{"compound": "MoC (molybdenum carbide)", "space_group": "P-6m2, No. 187", "system": "gallium diffusing by the vacancy mechanism, on the Mo sublattice, in a pair with one Mo vacancy", "method": "RPBE on r2SCAN geometries", "remark": "the same calculation in r2SCAN missed its lab check", "activation energy of diffusion at a fixed vacancy concentration [eV]": 2.15}
{"compound": "Ta2C (tantalum carbide)", "space_group": "P-3m1, No. 164", "system": "sodium diffusing by the vacancy mechanism, on the Ta sublattice, in a pair with one Ta vacancy", "method": "RPBE on r2SCAN geometries", "remark": "the same calculation in r2SCAN missed its lab check", "activation energy of diffusion at a fixed vacancy concentration [eV]": 2.61}
{"compound": "TaN (tantalum nitride)", "space_group": "P-6m2, No. 187", "system": "bismuth diffusing by the vacancy mechanism, on the N sublattice, in a pair with one N vacancy", "method": "RPBE on r2SCAN geometries", "remark": "the same calculation in r2SCAN missed its lab check; a structure wasn't relaxed in its final electronic state", "activation energy of diffusion at a fixed vacancy concentration [eV]": 3.61}
{"compound": "intermetallic OsAl", "space_group": "Pm-3m, No. 221", "system": "tantalum diffusing by the vacancy mechanism, on the Al sublattice, in a pair with one Al vacancy", "method": "r²SCAN", "remark": "this method missed its lab check", "activation energy of diffusion at a fixed vacancy concentration [eV]": 5.24}
{"compound": "intermetallic AuAl2", "space_group": "Fm-3m, No. 225", "system": "germanium diffusing by the vacancy mechanism, on the Al sublattice, in a pair with one Al vacancy", "method": "PBEsol on r2SCAN geometries", "remark": "the same calculation in r2SCAN missed its lab check", "activation energy of diffusion at a fixed vacancy concentration [eV]": 0.73}
{"compound": "ZrB2", "space_group": "P6/mmm", "system": "Cr migration by the vacancy mechanism, on Zr's site, paired with a vacancy of Zr", "method": "optB86b-vdW on r2SCAN geometries", "remark": "the same calculation in r2SCAN missed its lab check; may not be converged with the cell's size", "activation energy of diffusion at a fixed vacancy concentration [eV]": 4.86}
{"compound": "Mo3Si (molybdenum silicide)", "space_group": "Pm-3n, No. 223", "system": "iridium diffusing by the vacancy mechanism, on the Mo sublattice, in a pair with one Mo vacancy", "method": "optB86b-vdW on r2SCAN geometries", "remark": "the same calculation in r2SCAN missed its lab check; an upper bound", "activation energy of diffusion at a fixed vacancy concentration [eV]": 1.99}
{"compound": "TaSi2 (tantalum silicide)", "space_group": "P6222, No. 180", "system": "antimony diffusing by the vacancy mechanism, on the Si sublattice, in a pair with one Si vacancy", "method": "RPBE on r2SCAN geometries", "remark": "the same calculation in r2SCAN missed its lab check", "activation energy of diffusion at a fixed vacancy concentration [eV]": 0.51}